DFT results

Y2Hf2O5Se2 in I4/mmm, tetragonal, substitutional nitrogen on the selenium site
functional: r2SCAN with HSE06 band edges
remark: further charges may be stable
photoluminescence linewidth at 300 K for recombination of a conduction-band electron with the defect in charge state 0: 0.53 eV

InAsS3 in Cmc21, orthorhombic, indium monovacancy
functional: r2SCAN+rVV10 with HSE06 band edges
remark: further charges may be stable
photoluminescence linewidth at 300 K for recombination of a conduction-band electron with the defect in charge state +2: 0.31 eV

dolomite-type MgSn(BO3)2, hydrogen interstitial
functional: r2SCAN with HSE06 band edges
full width at half maximum of the emission band at 300 K for hole capture at charge -1: 1.04 eV

CdBeS2 in I-42d, tetragonal, cadmium monovacancy
functional: r2SCAN with HSE06 band edges
remark: further charges may be stable
photoluminescence linewidth at 300 K for recombination of a conduction-band electron with the defect in charge state -1: 0.42 eV

potassium uranate in I4/mmm, tetragonal, hydrogen interstitial
functional: r2SCAN with HSE06 band edges
full width at half maximum of the emission band at 300 K for hole capture at charge 0: 0.65 eV

BaLa2Sc2O7 in P42/mnm, tetragonal, lanthanum antisite on the scandium site
functional: r2SCAN with HSE06 band edges
photoluminescence linewidth at 300 K for recombination of a conduction-band electron with the defect in charge state +1: 0.67 eV

ZnSc2O4 spinel, oxygen interstitial
functional: r2SCAN with HSE06 band edges
remark: further charges may be stable
full width at half maximum of the emission band at 300 K for hole capture at charge -2: 0.66 eV

ordered Cd0.5Zn0.5S in P-4m2, tetragonal, substitutional nitrogen on the sulfur site
functional: r2SCAN with HSE06 band edges
photoluminescence linewidth at 300 K for recombination of a conduction-band electron with the defect in charge state 0: 0.30 eV